When a (101) slab of tetragonal Hf3RhCo2 [#123] (11.9 Å thick) is calculated with r2SCAN, the mean distance to the nearest neighbour is 2.653 Å, the distance between the film's outermost nuclei is 10.87 Å and the shortest distance between two atoms is 2.529 Å.

When a (100) slab of tetragonal AcOBr [#129] (8.5 Å thick) is calculated with HSE06, the mean distance to the nearest neighbour is 2.681 Å, the distance between the film's outermost nuclei is 6.620 Å and the shortest distance between two atoms is 2.346 Å.

We ran HSE06 on a (100) slab of orthorhombic Cd3Zn2S5 [#44] (5.9 Å thick) and found that its mean distance to the nearest neighbour is 2.367 Å, its distance between the film's outermost nuclei is 4.339 Å and its shortest distance between two atoms is 2.262 Å.

When the (010) surface of Mg2Cd3Se2Te3 [Cm] (8.9 Å film) is calculated with HSE06, the mean distance to the nearest neighbour is 2.636 Å, the distance between the film's outermost nuclei is 7.429 Å and the shortest distance between two atoms is 2.515 Å.